DFT (PBE) predicts that Sb substituting for S (site 5 of 6) in WMoS3Se (space group Cm) (8.33% Sb) (remark: doubtful: the moment doesn't fit the electron count, so bands are partly filled on this k-mesh) has a total magnetization of the cell of 0.712 μ_B and a largest single-site spin moment (m_max) of 0.188 μ_B.
DFT-LDA gives neutral V_Ga (site 2 of 3) in In2Ga3AlSb6 (space group P3m1, trigonal) (calculated in a cell of 36 atoms) (remark: doubtful) a total magnetization of the cell of 0.468 μ_B and a largest single-site spin moment (m_max) of 0.084 μ_B.
DFT (PBE) gives N_O (site 1 of 2) in byströmite (magnesium antimonate) (substitution level 1/24) a total magnetization of the cell of 1 μ_B and a largest single-site spin moment (m_max) of 0.934 μ_B.
PBE+D3(BJ) gives Bi_Se (site 1 of 3) in HfZrSSe3 (space group P3m1, trigonal) (substitution level 1/12) (remark: doubtful) a total magnetization of the cell of 0.160 μ_B and a largest single-site spin moment (m_max) of 0.031 μ_B.
DFT-LDA predicts that F_O (site 2 of 2) in GaAlO3 (space group R32, rhombohedral) (dopant: F, 16.7%) (remark: doubtful) has a total magnetization of the cell of 0.044 μ_B and a largest single-site spin moment (m_max) of 0.016 μ_B.
DFT (r2SCAN) gives Ni_Mn in MnSe (manganese selenide) (space group R-3m, rhombohedral) (substitution level 1/14) a total magnetization of the cell of 3 μ_B and a largest single-site spin moment (m_max) of 4.357 μ_B.
DFT (r2SCAN) gives neutral V_As (site 2 of 3) in ordered GaP0.4As0.6 (space group Cm, monoclinic) (calculated in a cell of 30 atoms) (remark: doubtful) a total magnetization of the cell of 0.330 μ_B and a largest single-site spin moment (m_max) of 0.041 μ_B.
DFT (PBEsol) gives Ga substituting for Si in Zn2SiO4 (space group I-42d) (1 in 4) (remark: doubtful) a total magnetization of the cell of 0.999 μ_B.
SCAN predicts that Sn substituting for Al (site 2 of 3) in GaAl3O6 (space group R3) (16.7% Sn) (remark: doubtful) has a total magnetization of the cell of 0.952 μ_B.
DFT (PBEsol) gives neutral V_Ti in TiBrCl (space group P4/nmm, tetragonal) (calculated in a cell of 24 atoms) a total magnetization of the cell of 12 μ_B and a largest single-site spin moment (m_max) of 1.575 μ_B.
DFT (PBEsol) gives neutral V_Cu in ScCu2InO4 (space group P-3m1, trigonal) (calculated in a cell of 32 atoms) (remark: doubtful) a total magnetization of the cell of 0.000 μ_B and a largest single-site spin moment (m_max) of 0.000 μ_B.
RPBE gives neutral V_Li in ordered Cs0.5Li0.5Br (space group P4/nmm, tetragonal) (calculated in a cell of 32 atoms) (remark: doubtful) a total magnetization of the cell of 0.268 μ_B and a largest single-site spin moment (m_max) of 0.120 μ_B.
DFT (PBEsol) predicts that F substituting for O (site 2 of 3) in KLaTi2O6 (space group Amm2) (8.33% F) (remark: doubtful: the moment doesn't fit the electron count, so bands are partly filled on this k-mesh) has a total magnetization of the cell of 0.750 μ_B and a largest single-site spin moment (m_max) of 0.173 μ_B.
PBE+D3(BJ) gives a neutral Sc vacancy in Sc2Te3 (space group R-3m) (35-atom cell) (remark: doubtful: the moment doesn't fit the electron count, so bands are partly filled on this k-mesh) a total magnetization of the cell of 0.694 μ_B and a largest single-site spin moment (m_max) of 0.089 μ_B.
DFT (PBE) predicts that Bi_Sn (4-fold site) in spinel tin nitride (space group Fd-3m, cubic) (substitution level 1/12) (remark: doubtful) has a total magnetization of the cell of 0.167 μ_B and a largest single-site spin moment (m_max) of 0.028 μ_B.
optB88-vdW gives Bi substituting for Mo (next to 2 Se and 4 Te) in MoSeTe (space group Pmma) (1 in 8) (remark: doubtful: the moment doesn't fit the electron count, so bands are partly filled on this k-mesh) a total magnetization of the cell of 0.523 μ_B and a largest single-site spin moment (m_max) of 0.066 μ_B.
rSCAN gives a neutral Si vacancy (site 1 of 3) in SiO2 (space group C2) (24-atom cell) a total magnetization of the cell of 2 μ_B and a largest single-site spin moment (m_max) of 0.705 μ_B.
DFT (r2SCAN) predicts that P_O (next to 2 Al) in YAlO3 (yttrium orthoaluminate) (space group R3, rhombohedral) (dopant: P, 16.7%) has a total magnetization of the cell of 1 μ_B and a largest single-site spin moment (m_max) of 0.337 μ_B.
DFT (PBEsol) gives neutral V_As (next to 2 Al, 1 Ga and 1 In) in InGaAl4As6 (space group P2, monoclinic) (calculated in a cell of 24 atoms) (remark: doubtful) a total magnetization of the cell of 0.332 μ_B and a largest single-site spin moment (m_max) of 0.024 μ_B.
DFT (PBEsol) gives Cu_Ni in CsNiCl3 (cesium nickel chloride) (space group P6_3/mmc, hexagonal) (dopant: Cu, 16.7%) a total magnetization of the cell of 10.99 μ_B and a largest single-site spin moment (m_max) of 1.426 μ_B.
PBE+D3 predicts that C_N (site 2 of 2) in β-germanium nitride (substitution level 1/16) has a total magnetization of the cell of 0.999 μ_B and a largest single-site spin moment (m_max) of 0.383 μ_B.
DFT (PBE) predicts that Zn substituting for In in ScInSi2O7 (space group C2) (1 in 4) has a total magnetization of the cell of 1 μ_B and a largest single-site spin moment (m_max) of 0.140 μ_B.
DFT (PBE) predicts that Pb_Al (next to 1 Al and 3 Te) in a sheet of ordered AlTe0.5Se0.5 (substitution level 1/18) (remark: doubtful: the moment doesn't fit the electron count, so bands are partly filled on this k-mesh) has a total magnetization of the cell of 0.500 μ_B and a largest single-site spin moment (m_max) of 0.061 μ_B.
DFT-LDA predicts that C_N (site 4 of 4) in α-silicon nitride (space group P31c, trigonal) (substitution level 1/16) has a total magnetization of the cell of 1 μ_B and a largest single-site spin moment (m_max) of 0.547 μ_B.
PBE+D3(BJ) gives Sb_Zr in Zr2TiSnN4Cl4 (space group Fmm2, orthorhombic) (substitution level 1/6) (remark: doubtful) a total magnetization of the cell of 0.332 μ_B and a largest single-site spin moment (m_max) of 0.032 μ_B.
DFT (PBE) gives P substituting for O (3-fold site) in monoclinic HfO2 (space group P21/c) (1 in 16) a total magnetization of the cell of 1 μ_B and a largest single-site spin moment (m_max) of 0.370 μ_B.
DFT (PBE) gives neutral I_Ge in a sheet of GeI2 (germanium diiodide) (calculated in a cell of 36 atoms) a total magnetization of the cell of 3 μ_B and a largest single-site spin moment (m_max) of 0.680 μ_B.
r2SCAN+D4 predicts that N_O in montroydite (mercuric oxide) (space group Pnma, orthorhombic) (substitution level 1/16) has a total magnetization of the cell of 1 μ_B and a largest single-site spin moment (m_max) of 0.591 μ_B.
DFT (PBEsol) gives P_Si (next to 3 Si and 1 Sn) in ordered Sn0.25Si0.75 (space group R3m, rhombohedral) (+3% biaxial strain in the (0001) plane (cubic {111}), 1 in 21 substituted) (remark: doubtful) a total magnetization of the cell of 0.448 μ_B and a largest single-site spin moment (m_max) of 0.017 μ_B.
DFT (PBE) gives a neutral Sn vacancy in Zn2SnGeO6 (space group R3) (40-atom cell) a total magnetization of the cell of 4 μ_B and a largest single-site spin moment (m_max) of 0.335 μ_B.
DFT (PBEsol) predicts that a neutral Ga vacancy in hexagonal InGaO3 (space group P63/mmc) (30-atom cell) has a total magnetization of the cell of 2.999 μ_B and a largest single-site spin moment (m_max) of 0.423 μ_B.
DFT (PBE) predicts that C_N (site 2 of 3) in ordered Sc0.75In0.25N (space group Fmmm, orthorhombic) (substitution level 1/16) (remark: doubtful) has a total magnetization of the cell of 0.185 μ_B and a largest single-site spin moment (m_max) of 0.067 μ_B.